Calculated properties

Ba$_3$PtO$_4$ (Pmm2)
functional: r²SCAN
magnetic moment per atom: 0.00 μ_B/atom

Ga2Hf5N3 (R-3m)
functional: r²SCAN
magnetic moment per atom: 0.00 μ_B/atom

Ti4GaGe3Sb3Te (P-4m2)
functional: PBEsol
magnetic moment per atom: 0.00 μ_B/atom

ScZr$_2$Pd$_2$ (I4/mmm)
functional: PBEsol
magnetic moment per atom: 0.00 μ_B/atom

SrCeGd$_{11}$Cu$_3$O$_{24}$ (P1)
functional: r²SCAN
remark: the magnetic order is undecided
magnetic moment per atom: 0.17 μ_B/atom

KSi2P3 (P-4m2)
functional: r²SCAN
magnetic moment per atom: 0.00 μ_B/atom

Tl2TiF6 (P-3m1)
functional: PBEsol
magnetic moment per atom: 0.00 μ_B/atom

MgAl$_2$GeAs$_4$ (I$\bar{4}$2m)
functional: r²SCAN
magnetic moment per atom: 0.00 μ_B/atom

NaTh$_2$O$_2$Te$_2$Cl (I4/mmm)
functional: r2SCAN+rVV10
magnetic moment per atom: 0.00 μ_B/atom

cryolite-type Na$_3$CuF$_6$
functional: r2SCAN+U
remark: the magnetic order is undecided
magnetic moment per atom: 0.20 μ_B/atom

Sc$_6$Al$_4$B$_9$ (P$\bar{3}$m1)
functional: r²SCAN
magnetic moment per atom: 0.00 μ_B/atom

MoB4 (R-3m)
functional: r²SCAN
magnetic moment per atom: 0.00 μ_B/atom

AlIr$_2$O$_6$ (Pbcn)
functional: r²SCAN
magnetic moment per atom: 0.09 μ_B/atom

Ti$_5$C$_4$O$_2$ (R$\bar{3}$m)
functional: r²SCAN
magnetic moment per atom: 0.00 μ_B/atom

MgZnS2 (P-4m2)
functional: r²SCAN
magnetic moment per atom: 0.00 μ_B/atom

Al3SbP2 (P-4m2)
functional: r2SCAN+rVV10
magnetic moment per atom: 0.00 μ_B/atom